* gas-phase OH⁺ formation via e⁻ + Sr(OH)₂ → Sr(OH) + OH⁺ + 2e⁻: ωB97M-V//ωB97X-D3(BJ) (remark: not checked against measurements) 0 K thermochemical threshold energy 17.49 eV
* the gas-phase ion-pair formation e⁻ + MoO(OH) → MoO⁺ + OH⁻ + e⁻: PBE0-D3(BJ)//ωB97X-D3(BJ) (remark: not checked against measurements; a ground state's spin is unsure) 0 K thermochemical threshold energy 10.88 eV
* dissociative electron ionisation of an isolated MoH₂F₄ molecule giving neutral MoHF₄, H⁺ and 2 outgoing electrons: ωB97M-V//ωB97X-D3(BJ) (remark: not checked against measurements) 0 K thermochemical threshold energy 14.94 eV
* dissociative electron attachment to gas-phase CH₂FI yielding CH₂F⁻ + I: r2SCAN-D4//ωB97X-D3(BJ) (remark: not checked against measurements) 0 K thermochemical threshold energy 2.16 eV
* the gas-phase ion-pair formation e⁻ + Al(OSiH3) → Al⁺ + SiH3O⁻ + e⁻: ωB97M-V//ωB97X-D3(BJ) (remark: not checked against measurements) 0 K thermochemical threshold energy 8.46 eV
* the gas-phase dissociative ionization e⁻ + AlH3(thf) → AlH2(thf) + H⁺ + 2 e⁻, thf: tetrahydrofuran: ωB97M-V//ωB97X-D3(BJ) (remark: not checked against measurements) 0 K thermochemical threshold energy 17.25 eV
* the gas-phase ion-pair formation e⁻ + P(OMe) → P⁻ + OCH3⁺ (rearranged) + e⁻: ωB97M-V//ωB97X-D3(BJ) (remark: not checked against measurements) 0 K thermochemical threshold energy 9.71 eV
* dissociative electron attachment to gas-phase SeO₂ yielding SeO⁻ + O: CCSD(T)//ωB97X-D3(BJ) (remark: not checked against measurements) 0 K thermochemical threshold energy 2.80 eV